First-principles data

| Formula | System | Functional | Remark | Result |
|---|---|---|---|---|
| titanium-doped ZrO2 in the polar Pca2_1 phase, Ti on 6.25% of cation sites | (111) film, -1% biaxial strain, one Zr30Ti2O64 SQS | r2SCAN+rVV10 | - | mean Z* of Ti 5.26 e; mean Z* of Zr 5.40 e; mean Z* of O -2.69 e |
| monoclinic ZrO2, space group P21/c, with Ti substituted on 12.5% of the cation sublattice | coherent with the (111) plane of the polar phase at -2% biaxial strain, in its own most stable orientation, one SQS supercell (Zr28Ti4O64) | r2SCAN+rVV10 | the monoclinic phase is strongly distorted | mean Z* of Ti 5.39 e; mean Z* of Zr 5.37 e; mean Z* of O -2.69 e |
| titanium-doped tetragonal-phase HfO2 (P42/nmc), doping level 6.25% of cation sites | coherent with the (111) plane of the polar phase at -2% biaxial strain, in its own most stable orientation, one SQS supercell (Hf30Ti2O64) | r2SCAN+rVV10 | the tetragonal cell is distorted, and is tetragonal only on average | mean Z* of Ti 4.92 e; mean Z* of Hf 5.12 e; mean Z* of O -2.55 e |
| tetragonal (P42/nmc) ZrO2 with Ti on 12.5% of the cation sites | stress-free, one quasi-random Zr28Ti4O64 cell | r2SCAN+rVV10 | - | mean Z* of Ti 5.30 e; mean Z* of Zr 5.47 e; mean Z* of O -2.72 e |